Formula & Space group & Method & Permittivity at 633 nm (ε1) & Permittivity at 633 nm (ε2) \\
\hline
Y-Au-Zn compound Y$_{2}$AuZn$_{2}$ & C2/m, no. 12 & r2SCAN & -8.2 & 9.9 \\
PtSn$_{5}$Se$_{4}$ (platinum tin selenide) & I4/mmm, no. 139 & r2SCAN+rVV10 & -1.9 & 32 \\